Task: estimate the GGA-PBEsol result for CuInTe<sub>2</sub> (R3m, No. 160) (-1.6% (0001) biaxial strain).
Answer: N(E) within ~0.2 eV of E<sub>F</sub> 0.144 states/eV per atom, strain energy 5.196 meV per atom, mean in-plane stress (negative in compression) -1.675 GPa and ⟨v<sub>F</sub>⟩ 4.289 10⁵ m/s

Task: estimate the GGA-PBEsol result for WO2 (P21/c).
Answer: N(E) within ~0.4 eV of E<sub>F</sub> 0.217 states/eV per atom